First-principles data

Formula, Symmetry, System, Method, EA [eV]
GaSb, -, "(110)-cut slab, ≈11 Å thick, Sb → Bi substitution at the outermost Sb sites", GGA-PBEsol, 3.89
(11-20)-oriented trigonal HfZr2S6 surface, #164, 9.3 Å thick film, GGA-PBE, 4.58
(11-20)-oriented rhombohedral Li2GeWO6 surface, #148, 10.1 Å thick film, HSE06@PBE, 3.97
(110)-oriented zinc blende Si0.5Ge0.5 surface, -, 3.9 Å film with H-terminated surfaces, r²SCAN, 2.71